Simulation summary

We ran scalar-relativistic MP2 on an isolated pair of neutral C and I atoms (lowest electronic state found, head-on collision, by centre-of-mass energy) (remark: not checked against measurements) and found that its distance of closest approach (at 1 eV) is 1.552 Å, its distance of closest approach (at 3 eV) is 1.487 Å, its distance of closest approach (at 10 eV) is 1.349 Å, its distance of closest approach (at 30 eV) is 1.161 Å, its distance of closest approach (at 100 eV) is 0.900 Å and its distance of closest approach (at 300 eV) is 0.656 Å.
We ran BEEF-vdW on rescaled rev-vdW-DF2 geometries on inward oxygen diffusion at IrSi(011) (Si-terminated) (axes b < a < c, 1.3 O atoms/nm², from its most stable site up to 2.15 Å deep to that 2.15 to 4.3 Å deep) (remark: not checked against measurements) and found that its overall barrier (without zero-point energy) is 0.81 eV.